Formula  Space group  Case  Method  Result
Mn2RuC6P6  P-31m  -  WC  electronic density of states near the Fermi level (within about 0.4 eV) 0.403 states/eV per atom; maximum local spin moment 3.279 μB
ordered Sr2InZn3Sn1.5Ge2.5  Fmm2, No. 42  biaxially strained by +0.75% in the (001) plane  GGA-PBEsol  electronic density of states near the Fermi level (within about 0.4 eV) 0.225 states/eV per atom; E_strain 0.943 meV atom⁻¹; average of the two in-plane principal stresses (tension taken as positive) 0.819 GPa
Li7Mg5Ni4Ag2  Cm  -  r2SCAN+SOC  electronic density of states near the Fermi level (within about 0.4 eV) 0.397 states/eV per atom
Fe4Pd3Pt  I4/mmm, No. 139  spin-restricted  r²SCAN  electronic density of states near the Fermi level (within about 0.4 eV) 1.972 states/eV per atom